polar orthorhombic (Pca21) HfO2 with La on 6.25% of the cation sites and Ta on 6.25% of the cation sites, (001) film at 0% biaxial strain, one quasi-random Hf28La2Ta2O64 cell, single domain, axis 1 the long one and 3 along the polarization as counted from fluorite by r²SCAN+rVV10 (remark: not checked against measurements) -> piezoelectric constant e33 -1.56 C m⁻², piezoelectric constant e31 -1.83 C m⁻², piezoelectric constant e32 -1.44 C m⁻², piezoelectric constant e15 -0.26 C m⁻², piezoelectric constant e24 0.67 C m⁻²